Simulation summary

When At2 Ba1 (space group P-3m1) is calculated with DD-RSH-CAM, the calculated energy gap is 4.88 eV.

When Pb2SnSSe2 (space group P-3m1) is calculated with DFT-r2SCAN, the E<sub>f</sub> is -0.58 eV atom⁻¹.

We ran HSE06+BSE on barium difluoride (space group P4/nmm) and found that its exciton binding energy (lowest direct state) is 1.164 eV, its optical gap (lowest bright exciton) is 7.316 eV and its 589 nm refractive index with excitonic contributions included is 1.641. In the lab, BaF2 (Fm-3m) shows a refractive index of 1.45 (infrared window).

We ran TASK on ZnGa2S4 (space group Fd-3m) and found that its calculated lowest direct bandgap is 2.591 eV.

We ran MACE-MPA-0 (machine-learned potential) on Hf1 La1 O6 P1 (space group P312) and found that its cell volume per atom is 12.8 A^3/atom.

When Hg3Cd5S7Se (space group P3m1) is calculated with PET-MAD-S 1.6 (machine-learned potential), the cell volume per atom is 26.1 A^3/atom.

We ran DFT-PBEsol on Au3 Ga6 Pd1 (space group P3m1) (under 8 GPa) and found that its mean density of states in a window of roughly ±0.2 eV centred on E<sub>F</sub> is 0.287 states/eV per atom.

When Pb6Mg2TeSSe6 (space group I4mm) (on the lattice of Pb6Cd2TeSSe6) is calculated with DFT-HSE06, the calculated lowest direct bandgap is 0.660 eV.